hybrid DFT (HSE06) gives orthorhombic ordered HgSe0.5Te0.5(100) surface in Pmn21, No. 31 (film thickness 4.5 Å) a computed energy band gap of 1.93 eV.

DFT (r2SCAN) gives a neutral missing Ga atom (site 3 of 3) in tetragonal Ga5InAs6 in P-4m2, No. 115 (24-atom supercell, referenced to the pure elements) a ΔE_f of 3.67 eV.

SevenNet-l3i5+D3(BJ) (machine-learned potential) predicts that a neutral Lu-on-K antisite in rhombohedral LuKO2 in R-3m, No. 166 (28-atom supercell, referenced to the pure elements) has a ΔE_f of 2.24 eV.

hybrid DFT (HSE06) gives a Li atom occupying a Cd lattice site (site 7 of 7) in rhombohedral Cd7Se5Te2 in R3m, No. 160 (1 of 21 replaced) (remark: doubtful) a computed largest E_g near the Fermi energy of 1.077 eV.

DFT (PBEsol) gives a neutral As-on-Sn antisite (8-fold site) in trigonal Sn3As2Se6 in P-3, No. 147 (33-atom supercell, referenced to the pure elements) a ΔE_f of 1.53 eV.

MACE-MPA-0 (machine-learned potential) gives cubic Pt12W in Im-3, No. 204 a longitudinal sound speed in the polycrystalline material of 3.795 km/s, an aggregate shear-wave velocity V_S of 1.724 km/s and an elastic-constant Debye temperature T_D of 228.6 K.

DFT (PBEsol) predicts that Ta substituting for Ca in CaIrB in C2/m (1 in 12) has a substitution energy E_sub of 1.72 eV.

DFT (PBEsol) predicts that tetragonal Ru3W(100) surface in I4/mmm, No. 139 (film thickness 7.6 Å) has an average DOS within approximately ±0.2 eV of the Fermi level of 1.234 states/eV per atom.